DFT results

TASK predicts that Ir4ReRu (space group P2/m) has a mean density of states in a window of roughly ±0.2 eV centred on EF of 0.707 states/eV per atom.
r2SCAN gives CoPtGe8 (space group C222) a mean density of states in a window of roughly ±0.2 eV centred on EF of 0.316 states/eV per atom.
rev-vdW-DF2 gives SnZnSe2 (space group P3m1) (at 2 GPa) (remark: doubtful: the gap is so narrow that the bands may be crossed or inverted) a calculated minimum direct band gap of 0.115 eV.
r2SCAN predicts that GaRh2SnY (space group P4/nmm) has an enthalpy of formation of -0.79 eV/atom.
r2SCAN predicts that ordered InP0.25Sb0.75 (space group I222) has a mean density of states in a window of roughly ±0.2 eV centred on EF of 0.381 states/eV per atom.
PET-OMat-S (machine-learned potential) gives Co2GeIn (space group Fm-3m) an enthalpy of formation of 0.10 eV/atom.
In the lab, ZnSe (F-43m) shows a hole mass of 0.6 m_e (density-of-states). LAK predicts that ZnSe (space group R-3m) has a harmonic mean of the directional hole effective masses of 0.646 m_e.
PBEsol predicts that CsPbCO3H (space group P-6m2) (at 4.5 GPa) has an average electron effective mass of 0.13 m_e.
PBE gives Mn2NdNi8Sm (space group Pmmm) a cell volume per atom of 14.4 A^3/atom.
HSE06 predicts that Mg2Hg2S3Se (space group R-3m) has a calculated VBM–CBM gap of 0.00 eV.
r2SCAN gives Au3In2 (space group R-3m) a mean density of states in a window of roughly ±0.2 eV centred on EF of 0.320 states/eV per atom and an energy relative to the P-3m1 phase of 55.76 meV/atom.
PBEsol predicts that AgAlS2 (space group P3m1) has a bulk modulus of 88 GPa.
PBEsol+DMFT predicts that LuNi3Si2 (space group P6/mmm) (+1% isotropic strain within the (0001) plane) has a calculated VBM–CBM gap of 0.00 eV.
MACE-MPA-0 (machine-learned potential) gives GePtSi (space group I-4) a cell volume per atom of 17.6 A^3/atom.
PET-OMat-S (machine-learned potential) predicts that NdPd2Sn2 (space group I4/mmm) has a cell volume per atom of 23.1 A^3/atom.
BEEF-vdW predicts that AuBa5Zn4 (space group P4/mmm) (uniaxial ε_[100] = +1.5%, ε⊥ = 0) has a mean density of states in a window of roughly ±0.2 eV centred on EF of 0.934 states/eV per atom.